{"formula": "m-ZrO2", "case": "Zr-site Ga adjacent to an O monovacancy, charge 0, spin 1/2, on the O site with 3 Zr at a mean 2.09 Å, about C1 symmetry, nucleus: Zr with 6 O at 2.04 to 2.28 Å, 3.48 Å from the atom with the most spin", "xc": "PBEsol on HSE06 geometries", "remark": "hardly checked against measurements for such a metal; this charge is never the stable one; the orbital term is left out, and may be large; the isotropic part lacks core polarization", "⁹¹Zr dipolar hyperfine term T (A∥ = a_iso + 2T) [MHz]": -9.25}